Fe2Si (P-3m1), substitutional Sn impurity at the Si site, 1-in-12 replacement | DFT (PBEsol) | density of states within about 0.4 eV of the Fermi level 0.714 states/eV per atom | spin polarisation near the Fermi level 20.74 % | net spin moment of the cell 24.26 μB | largest spin moment on one atom 2.557 μB
Co12P7Y2 (P-6) | r2SCAN+rVV10 (remark: doubtful: the cells may differ in a second way, such as a distortion that only some of them made, so their differences needn't come from the stated change) | density of states within about 0.4 eV of the Fermi level 0.425 states/eV per atom | spin polarisation near the Fermi level 12.28 % | largest spin moment on one atom 1.447 μB
Ge3MoSiW (Amm2) | DFT-LDA | density of states within about 0.4 eV of the Fermi level 0.224 states/eV per atom
Ag2Si2Zr (Fmmm) | optPBE-vdW | density of states within about 0.4 eV of the Fermi level 0.360 states/eV per atom
IrRh2Ti (P4/mmm) | MS2 | density of states within about 0.4 eV of the Fermi level 0.775 states/eV per atom
BaGaP2O8 (C2/m), Ge substituting for P, 1 in 6 | HSE06 hybrid DFT | density of states within about 0.4 eV of the Fermi level 0.474 states/eV per atom
Fe3O4 (I4_1/amd), substitutional Os impurity at the Fe site (6-fold site), 1-in-12 replacement | BLYP | density of states within about 0.4 eV of the Fermi level 0.939 states/eV per atom | spin polarisation near the Fermi level -40.80 % | net spin moment of the cell 47.23 μB | largest spin moment on one atom 3.871 μB
Hf2Mo3Si (P63/mmc), Zr substituting for Hf, 25% Zr | HSE06 hybrid DFT | density of states within about 0.4 eV of the Fermi level 0.581 states/eV per atom
S5Sc6 (C2/m) | HSE06 hybrid DFT | density of states within about 0.4 eV of the Fermi level 0.410 states/eV per atom
Al3CrGe2Hf3 (P31m), neutral interstitial Hf, 27-site supercell | vdW-DF-cx | density of states within about 0.4 eV of the Fermi level 0.592 states/eV per atom
Al2CoLaMg (P4/mmm) | AM05 (remark: doubtful: the average over energy may be far from the value at the Fermi level itself, and can even change the other way) | density of states within about 0.4 eV of the Fermi level 0.418 states/eV per atom
AgGeYb (P-62m) | HSE06 hybrid DFT | density of states within about 0.4 eV of the Fermi level 0.602 states/eV per atom
FePd3 (P6_3/mmc), substitutional Cu impurity at the Fe site, 1-in-6 replacement | DFT (PBEsol) | density of states within about 0.4 eV of the Fermi level 0.914 states/eV per atom | spin polarisation near the Fermi level -34.50 % | net spin moment of the cell 21.51 μB | largest spin moment on one atom 3.288 μB
Al4Cu2Ir (Cmmm), neutral Cu vacancy defect, 28-site supercell | DFT (PBEsol) | density of states within about 0.4 eV of the Fermi level 0.258 states/eV per atom
FeGaInO4 (Imma) | r2SCAN+rVV10 | density of states within about 0.4 eV of the Fermi level 0.119 states/eV per atom | spin polarisation near the Fermi level -87.69 % | largest spin moment on one atom 3.589 μB
CaIrAl4Si2 (P4/mmm), Pb substituting for Si, 1 in 8 | SG4 | density of states within about 0.4 eV of the Fermi level 0.232 states/eV per atom